Computed values

formula & space group & system & functional & volume per atom [Å³ per atom] \\
\hline
Rb2AgInF6 & Fm-3m & - & LDA & 16.5 \\
ordered Ge0.625Si0.375 & R3m & +1.2% uniaxial strain parallel to [11-20] & HSE06 & 21.9 \\
Hg2SnPbP4 & I-4 & - & r2SCAN+SOC & 26.0 \\
AuBS2 & I-42d & - & vdW-DF2 & 17.6 \\
Sn2HfS3Se3 & P3m1 & - & r2SCAN+D3(BJ) & 24.4 \\
InLaCuGa2 & I-4m2 & - & r2SCAN & 20.6 \\
AuN2Te & P-1 & - & BEEF-vdW & 30.0 \\
In6NP5 & Pmm2 & - & LDA & 23.0 \\
CsRb2Na3As2 & R-3m & - & r2SCAN+SOC & 38.2 \\
Zr2GaS4 & P2/m & - & HSE06 & 24.2 \\
Pd5Al3 & Cmmm & - & r2SCAN & 14.3 \\
rhodium aluminide & P42/mmc & - & AM05 & 13.9 \\